DFT results

Task: estimate the r2SCAN meta-GGA result for an additional H atom in a-W2N (mean over cells, at the highest saddle of the easiest endless path) (remark: a learned potential made the glass).
Answer: distance from H to the nearest host atom 1.81 Å and coordination number of H 3.7